Calculated properties

H-terminated Si(110) (one H per top Si atom) with 3.2 HF per nm² adsorbed (cell area 1.25 nm²) was studied in r2SCAN+rVV10 (remark: a rebuilt layer, which a real surface needn't reach), where its mean Bader charge (added H bonded to 1 Si) equals -0.67 e and its mean H-Si bond length (added H bonded to 1 Si) equals 1.482 Å.
HF-covered hydroxylated anatase TiO₂(001) (terminal OH density 4.7 nm⁻², HF coverage 1.6 nm⁻²) (cell area 1.28 nm²) was studied in r2SCAN+rVV10 (remark: a rebuilt layer, which a real surface needn't reach), where its mean Bader charge (added H bonded to 1 O) equals 0.62 e and its mean H-O bond length (added H bonded to 1 O) equals 0.967 Å.
fluorinated HfO₂(001) (monoclinic), 7.6 bridging F nm⁻², after adsorption of 1.9 HF nm⁻² (cell area 1.05 nm²) was studied in r2SCAN+rVV10 (remark: the starting surface has a lower form), where its mean Bader charge (added F bonded to 1 Hf) equals -0.72 e and its mean F-Hf bond length (added F bonded to 1 Hf) equals 1.943 Å.
Within r2SCAN+rVV10, rearranged OH-terminated amorphous SiO₂ after adsorption of 5.5 HCl/nm² (cell area 1.45 nm²) (remark: a rebuilt layer, which a real surface needn't reach; one patch of a glass that a learned potential made) is found to have a mean Bader charge (added Cl bonded to 1 Si) of -0.78 e and a mean Cl-Si bond length (added Cl bonded to 1 Si) of 2.023 Å.